formula & symmetry & case & functional & remark & result & experimental value \\
\hline
SnSiSSe$_3$ & - & ultrathin sheet, +2.4% biaxial strain in its plane & DFT-PBEsol & - & ΔE vs. the undeformed cell 12.61 meV/atom; mean in-plane 2D stress (positive = tensile) 2.213 N/m & - \\
HgMgTe2 & P63mc & - & MACE-MPA-0 (machine-learned potential) & - & elastic tensor component C$_{44}$ 10.82 GPa; Hill-averaged Poisson ratio 0.328; longitudinal sound velocity v$_l$ (polycrystalline) 3.056 km/s; transverse elastic wave velocity in the polycrystal 1.547 km/s; Debye temperature from elastic constants 156.6 K & - \\
ScBN$_2$ & P3m1, #156 & - & DFT-PBEsol & - & E$_{form}$ -0.92 eV per atom & - \\
AlIn$_2$N$_3$ & P-3m1, #164 & on the lattice of AlSc2N3 & PET-OMat-S+D3(BJ) (machine-learned potential) & without LO-TO splitting & ω$_{max}$(Γ) 682 cm-1 & - \\
RuPt & P4/mmm, #123 & - & DFT-PBEsol & - & mass density 17.41 g/cm³; average nearest-neighbor distance 2.700 Å; lattice parameter a 2.700 Å; lattice parameter c 3.873 Å; mean bond length between the Pt site and its 12 nearest neighbours 2.713 Å & - \\
Ca3SiTe & P-6m2 & - & DFT-PBE & doubtful: the gap is so narrow that the bands may be crossed or inverted & computed smallest valence-to-conduction band gap at the same k-point 0.405 eV & - \\
Sr$_2$TiRuO$_6$ & I4/m, #87 & -2% biaxial strain in the (110) plane & DFT-PBE & - & cell volume per atom 11.9 Å3/atom & - \\
Sn$_5$C$_3$ & P-43m, #215 & - & vdW-DF-C09 & - & E$_{form}$ 0.96 eV per atom & - \\
CaSrZr$_2$O$_6$ & P4/mmm, #123 & - & DFT (LDA) & - & electron effective mass 0.47 m₀ & - \\
SbBN$_2$ & Pmmn, #59 & - & DFT-PBE & - & cell volume per atom 12.2 Å3/atom & - \\
beta-Ge$_3$N$_4$ & - & - & MACE-MPA-0+D3(BJ) (machine-learned potential) & - & E$_{form}$ -0.21 eV per atom & Ge3N4 (phase not stated): formation enthalpy = -65.3 kJ/mol (298 K) \\
Hf3Zr4N7 & C2/m & +3% biaxial strain in the (100) plane, other dimensions held & DFT-PBE & - & computed E$_g$ 0.00 eV & - \\
TaMnFe$_4$ & P-6m2, #187 & on the lattice of VMnFe4 & DFT-PBEsol & doubtful & average nearest-neighbor distance 2.355 Å; mean bond length between the Ta site and its 16 nearest neighbours 2.731 Å & - \\
Ba$_2$ZrTiO$_6$ & Fm-3m, #225 & at 20 GPa & DFT-HSE06 & - & computed smallest valence-to-conduction band gap at the same k-point 4.014 eV & - \\
ZrSi$_2$O$_6$ & C2/c, #15 & - & MACE-MPA-0 (machine-learned potential) & - & polycrystalline shear modulus in the Voigt-Reuss-Hill approximation 51.12 GPa; VRH-averaged elastic modulus E 128.6 GPa; Hill-averaged Poisson ratio 0.258; longitudinal sound velocity v$_l$ (polycrystalline) 6.821 km/s; transverse elastic wave velocity in the polycrystal 3.894 km/s; Debye temperature from elastic constants 543.5 K & - \\
InBN$_2$ & Cm, #8 & at 12 GPa & rev-vdW-DF2 & - & DOS near E$_F$ (about ±0.4 eV) 0.084 states/eV per atom & - \\